When monoclinic GdZn3N16H32SeCl7 in Pm, No. 6 is calculated with r2SCAN+rVV10, the B0 is 27 GPa.
When trigonal Ni6Ag3Cd2In13 in P-3m1, No. 164 is calculated with r²SCAN, the B0 is 87 GPa.
When Sr5O4 in R-3m is calculated with r2SCAN+rVV10, the B0 is 66 GPa.
When K3Na2Ag3Sn4O12 in C2/m is calculated with r²SCAN, the B0 is 96 GPa.